[RPBE//rev-vdW-DF2] Ti(NH)F3* dissociation to Ti(NH)F2* + F* on the TiN(100) surface exposing both N and Ti (remark: this method puts whole depositions too far uphill): reaction energy (each species adsorbed separately) = 0.44 eV
[ωB97X-D3(BJ)] gaseous CuS⁻, singlet, anion of: copper monosulfide: zero-point energy = 0.027 eV, harmonic wavenumber = 438 cm-1
[transition-state theory on rev-vdW-DF2//r2SCAN+rVV10] Pt (111), bare, reaction MoCl5 → MoCl4* + Cl* at a full inhibitor layer of trimethoxy(propyl)silane (bound by Si(nPr)(OMe)3 → SiC6H15O3* + ½ H2; 1.8 per nm²), 1.67 nm² surface unit cell, gas-phase pressure of 10 Pa (remark: not checked against measurements; from a constrained structure, not a true saddle; its electronic state is in doubt; the inhibitors move aside, over an unknown barrier; the rate leaves out the wait in a deeper state, so may be far too fast; the top may be a constrained point on the way into the layer; with estimated vibrations): log10 of the reverse rate constant in s⁻¹ (400 °C) = 5.7
[transition-state theory on HSE06-D3(BJ)//r2SCAN+rVV10] SiOCH, modeled as methylated amorphous SiO2 with 2.8 Si-CH3 and 1.4 OH per nm², HfI4 adsorbed, 1.45 nm² surface unit cell, gas-phase pressure of 10 Pa (remark: not checked against measurements; one patch of a glass that a learned potential made; the slab may have a lower form): log10 of the equilibrium fractional coverage by the intact molecule, ignoring reactions (250 °C) = -2.7